We ran HSE06 with spin-orbit coupling where it matters, at 300 K on Cu2SiSe3 in Cc, monoclinic (carriers: electrons) and found that its electron density-of-states effective mass (HSE06) is 0.17 m_e.